Task: estimate the optB88-vdW//r2SCAN+rVV10 result for GeCl4 adsorbed on clean Si$_{0.5}$Ge$_{0.5}$(100)-p(2×2) with buckled dimers (slab cell with a surface area of 1.22 nm²) (remark: not checked against measurements; one random arrangement of the alloy).
Answer: molecular adsorption energy, E(surface + molecule) − E(surface) − E(molecule) -0.59 eV

Q: What does scalar-relativistic r2SCAN give for an isolated pair of neutral In and Hg atoms (lowest electronic state found, spin-unrestricted)?
A: The mean-square total spin ⟨S²⟩ at a distance of 2.6 Å is 0.76 and the mean-square total spin ⟨S²⟩ at a distance of 2.8 Å is 0.76.

Task: estimate the rev-vdW-DF2//r2SCAN+rVV10 result for the reaction Zn(CO)* + 2 F* → Zn vacancy + ZnF2(CO)(g) at a top Zn atom (originally bonded to 5 F) on ZnF$_{2}$(110) slab (A = 1.65 nm² per surface cell) (remark: not checked against measurements).
Answer: E$_{des}$(etch product) 3.47 eV

Task: estimate the r2SCAN result for an In atom (bonded to 6 O; 3.75 Å from the defect) at an O vacancy (charge +2; the missing O was bonded to 3 In and 1 Ga; nearest metals In at 2.2 Å, In at 2.4 Å, Ga at 2.6 Å, In at 2.8 Å and In at 3.8 Å) in amorphous In-Ga-Zn oxide (In:Ga:Zn = 4:1:1) (remark: not checked against measurements; a learned potential made the glass; without the cell's charged background, about 0.2 eV higher per unit of positive charge; with the core hole its sign may differ).
Answer: initial-state In 1s core-level shift (CLS) from the mean In binding energy in the defect-free film -0.33 eV and initial-state In 1s core-level shift (CLS) from the same atom's binding energy in the pristine structure 0.09 eV